formula  space group  system  theory  remark  ⁸⁹Y principal hyperfine coupling constant (smallest in magnitude) [MHz]  intermediate-magnitude principal value of the ⁸⁹Y hyperfine tensor [MHz]  ⁸⁹Y principal hyperfine coupling constant (largest in magnitude) [MHz]
cubic Y$_2$O$_3$  Ia$\bar{3}$  interstitial H atom (H$_{\mathrm{i}}$), charge 0, spin 1/2, about C3 symmetry, nucleus: Y with 6 O at 2.25 to 2.32 Å, 4.14 Å from the atom with the most spin, mean of 3 alike  HSE06 hybrid DFT  this charge is never the stable one; the isotropic part lacks core polarization  -0.02  0.02  -0.53